{"formula": "NiZrB2O6", "sg": "R-3, #148", "xc": "r2SCAN+U", "ρ [g/cc]": 4.55, "signed distance to the hull of all other phases (positive above) [meV per atom]": 13}
{"formula": "Cu2BaO4", "sg": "Fmmm, #69", "case": "temperature: 300", "xc": "HSE06", "lattice thermal conductivity (LTC) along the highest-LTC direction, HSE06-BTE, 300 K [W/(m·K)]": 35.14, "HSE06-BTE average κ_lat at room temperature with no isotope scattering [W/(m·K)]": 14.66, "four-phonon scattering fraction for heat-carrying phonons at room temperature (BTE, HSE06) [%]": 11.4, "κ-weighted median phonon MFP (HSE06, BTE, 300 K) [nm]": 16.2, "BTE-calculated a-axis lattice thermal conductivity κL at room temperature at the HSE06 level [W/(m·K)]": 35.14, "κph,b (300 K, HSE06 BTE) [W/(m·K)]": 3.54}
{"formula": "Ga5Zn3Ba4", "sg": "P-6m2, #187", "xc": "r²SCAN", "modulus of rigidity (G) [GPa]": 19, "Young's modulus (Y) [GPa]": 50}
{"formula": "VBeZnBO6", "sg": "C2, #5", "xc": "G0W0 with spin-orbit coupling", "theoretical bandgap energy [eV]": 4.66}